{"formula": "AlAs", "case": "[110] axis strained uniaxially by -1.5%", "xc": "LAK", "E_strained − E_unstrained [meV/atom]": 2.095, "uniaxial stress σ (positive in tension) [GPa]": -1.906}
{"formula": "PtNiCuAl3", "sg": "P3m1", "case": "+1.2% uniaxial strain along [1-100]", "xc": "DFT-HSE06", "remark": "doubtful", "E_strained − E_unstrained [meV/atom]": 0.988}
{"formula": "ZnTe", "case": "(001) in-plane biaxial strain of -0.5%", "xc": "DFT-r2SCAN", "E_strained − E_unstrained [meV/atom]": 0.309, "average in-plane normal stress (+ tensile, − compressive) [GPa]": -0.349}
{"formula": "ordered Ga0.25Al0.75N", "sg": "Amm2", "case": "[100] axis strained uniaxially by +2%", "xc": "r2SCAN-L", "E_strained − E_unstrained [meV/atom]": 4.072, "uniaxial stress σ (positive in tension) [GPa]": 6.077}
{"formula": "rock-salt MgSe", "case": "[111] axis strained uniaxially by -2%", "xc": "DFT (LDA)", "E_strained − E_unstrained [meV/atom]": 2.731, "uniaxial stress σ (positive in tension) [GPa]": -2.167}
{"formula": "SrSnV2O8", "sg": "P-3m1", "case": "(11-20) in-plane biaxial strain of -1.5%", "xc": "DFT-PBEsol", "E_strained − E_unstrained [meV/atom]": 2.550, "average in-plane normal stress (+ tensile, − compressive) [GPa]": -1.790}
{"formula": "ordered Mg0.75Hg0.25S", "sg": "Cmmm", "case": "sheared by +3.6% between the [100] and [010] axes", "xc": "AM05", "E_strained − E_unstrained [meV/atom]": 3.032, "τ [GPa]": 1.472}
{"formula": "K4Cu4SeS3", "sg": "Imm2", "case": "(010) in-plane biaxial strain of -2.4%", "xc": "PET-OMAD-S+D3(BJ) (machine-learned potential)", "E_strained − E_unstrained [meV/atom]": 12.78, "average in-plane normal stress (+ tensile, − compressive) [GPa]": -4.369}
{"formula": "Sc3As2S", "sg": "Immm", "case": "(100) in-plane biaxial strain of -1%", "xc": "MS0", "E_strained − E_unstrained [meV/atom]": 3.149, "average in-plane normal stress (+ tensile, − compressive) [GPa]": -2.053}
{"formula": "Ca2Ge", "sg": "Fm-3m", "case": "-0.75% biaxial strain in the (001) plane", "xc": "PET-OMat-S (machine-learned potential)", "E_strained − E_unstrained [meV/atom]": 0.950, "average in-plane normal stress (+ tensile, − compressive) [GPa]": -0.648}
{"formula": "beta-MoSi2", "sg": "P6222", "case": "sheared by +5.4% between the [1-100] and [0001] axes", "xc": "AM05", "E_strained − E_unstrained [meV/atom]": 18.01, "τ [GPa]": 8.102}
{"formula": "zinc-blende HgTe", "case": "(001) in-plane biaxial strain of -3%", "xc": "MACE-MPA-0 (machine-learned potential)", "E_strained − E_unstrained [meV/atom]": 8.246, "average in-plane normal stress (+ tensile, − compressive) [GPa]": -1.191}
{"formula": "Cs4Sn3PbSb4", "sg": "P3m1", "case": "(10-10) in-plane biaxial strain of -1.6%", "xc": "DFT-r2SCAN", "E_strained − E_unstrained [meV/atom]": 2.420, "average in-plane normal stress (+ tensile, − compressive) [GPa]": -0.576}
{"formula": "NbAs2", "sg": "C2/m", "case": "(001) in-plane biaxial strain of +0.5%", "xc": "DFT-r2SCAN", "E_strained − E_unstrained [meV/atom]": 0.817, "average in-plane normal stress (+ tensile, − compressive) [GPa]": 1.424}
{"formula": "Ba2HfSe4", "sg": "I4/mmm", "case": "(001) in-plane biaxial strain of +1%", "xc": "DFT-PBEsol", "E_strained − E_unstrained [meV/atom]": 1.920, "average in-plane normal stress (+ tensile, − compressive) [GPa]": 1.133}
{"formula": "Mg2ZnAs2", "sg": "P3m1", "case": "-2.25% equibiaxial strain in (0001), other strain components zero", "xc": "DFT-PBEsol", "E_strained − E_unstrained [meV/atom]": 11.15, "average in-plane normal stress (+ tensile, − compressive) [GPa]": -4.126}